With r2SCAN meta-GGA, we obtain for Hf5Pd3 (P4/mmm) a shear modulus of 51 GPa and a Young's modulus of 137 GPa.
With r2SCAN meta-GGA, we obtain for Al15Li2O32TaZn6 (R-3m) a shear modulus of 94 GPa and a Young's modulus of 241 GPa.
Calculations on Sr3Ir2O9 (R-3c) with r2SCAN meta-GGA yield a shear modulus of 20 GPa and a Young's modulus of 55 GPa.
With r2SCAN meta-GGA, we obtain for Ag3B5O9 (P212121) a shear modulus of 47 GPa and a Young's modulus of 119 GPa.
Calculations on Sc2Hf3Ir3Cu2Sn2Sb3 (P3m1) with r2SCAN meta-GGA yield a shear modulus of 68 GPa and a Young's modulus of 173 GPa.
With r2SCAN+rVV10, we obtain for Ga2NiS4 (P-3m1) a shear modulus of 27 GPa and a Young's modulus of 68 GPa.
With r2SCAN meta-GGA, we obtain for Hf4InS8 (F-43m) a shear modulus of 22 GPa and a Young's modulus of 56 GPa.
With r2SCAN meta-GGA, we obtain for InMgNiPd (F-43m) a shear modulus of 35 GPa and a Young's modulus of 95 GPa.
Calculations on BeZnSi2As4 (P2221) with r2SCAN meta-GGA yield a shear modulus of 55 GPa and a Young's modulus of 134 GPa.
Calculations on BaO3Te (P21/m) with r2SCAN meta-GGA yield a shear modulus of 23 GPa and a Young's modulus of 60 GPa.
Calculations on B2HfNb (Cmcm) with r2SCAN meta-GGA yield a shear modulus of 140 GPa and a Young's modulus of 345 GPa.
With r2SCAN meta-GGA, we obtain for ordered Sr0.5Ca0.5SnSeS (I4/mmm) a shear modulus of 27 GPa and a Young's modulus of 69 GPa.
With r2SCAN meta-GGA, we obtain for AuB6Na5Nd4O18 (Cm) a shear modulus of 47 GPa and a Young's modulus of 121 GPa.
With r2SCAN meta-GGA, we obtain for HgZnAs2P2 (P21/c) a shear modulus of 32 GPa and a Young's modulus of 81 GPa.
With r2SCAN+U, we obtain for MgMn3NiO8 (R-3m) a shear modulus of 74 GPa and a Young's modulus of 184 GPa.
Calculations on ZrNbRh6 (P63/mmc) with r2SCAN meta-GGA yield a shear modulus of 129 GPa and a Young's modulus of 330 GPa.
With r2SCAN meta-GGA, we obtain for Ga4Ir5SiO20 (Cmmm) a shear modulus of 99 GPa and a Young's modulus of 261 GPa.
Calculations on AlCr2LiO8V2 (C2221) with r2SCAN+U yield a shear modulus of 83 GPa and a Young's modulus of 215 GPa.
With r2SCAN meta-GGA, we obtain for S8Ta4Th (P63/mmc) a shear modulus of 51 GPa and a Young's modulus of 130 GPa.
Calculations on CuKS4Sc2 (Cmcm) with r2SCAN meta-GGA yield a shear modulus of 39 GPa and a Young's modulus of 97 GPa.
Calculations on Ge2O6Pt (Pbcn) with r2SCAN meta-GGA yield a shear modulus of 132 GPa and a Young's modulus of 337 GPa.
Calculations on Cd3GeTe4 (P-43m) with r2SCAN meta-GGA yield a shear modulus of 4 GPa and a Young's modulus of 11 GPa.
With r2SCAN meta-GGA, we obtain for Ba2N2O2W (P21/c) a shear modulus of 30 GPa and a Young's modulus of 79 GPa.
With r2SCAN+rVV10, we obtain for NbOF3 (Cmcm) a shear modulus of 51 GPa and a Young's modulus of 125 GPa.
Calculations on KSb2Sn2 (C2/m) with r2SCAN+rVV10 yield a shear modulus of 18 GPa and a Young's modulus of 45 GPa.
With r2SCAN+rVV10, we obtain for Zn2InNbN4 (I-42m) a shear modulus of 59 GPa and a Young's modulus of 157 GPa.
Calculations on Hf2O14TaV3 (R-3) with r2SCAN+U yield a shear modulus of 32 GPa and a Young's modulus of 83 GPa.
With r2SCAN+U, we obtain for Mn2O6ScTa (R3) a shear modulus of 80 GPa and a Young's modulus of 209 GPa.
With r2SCAN meta-GGA, we obtain for Al2BaHfOs3PtZr (Pmmn) a shear modulus of 44 GPa and a Young's modulus of 108 GPa.
With r2SCAN meta-GGA, we obtain for ordered Mg1.75Cd0.75Zn0.5As2 (Pmm2) a shear modulus of 25 GPa and a Young's modulus of 64 GPa.
With r2SCAN meta-GGA, we obtain for La2Ni4ScTh (Pm) a shear modulus of 18 GPa and a Young's modulus of 51 GPa.
With r2SCAN meta-GGA, we obtain for Bi2Ga2NaRh4 (P4/mmm) a shear modulus of 23 GPa and a Young's modulus of 61 GPa.